{"compound": "Pt2Te2SeS", "space_group": "Pm, No. 6", "method": "PBEsol", "remark": "doubtful: it relaxed to a cell whose proportions differ from the given one's by over 8%; without LO-TO splitting", "highest-frequency Γ mode without LO–TO splitting [cm-1]": 262}
{"compound": "AgHg2GaS4", "space_group": "I-42m, No. 121", "method": "LDA", "G_VRH [GPa]": 18.83, "E_Hill [GPa]": 51.91, "C11 [GPa]": 87.28, "C12 [GPa]": 65.34, "C13 [GPa]": 63.38, "C33 [GPa]": 82.88}